HSE06+BSE run on SrHOBr (P6₃mc), lattice parameters set to SrHOCl values finished: n at 589 nm including e–h interaction = 1.888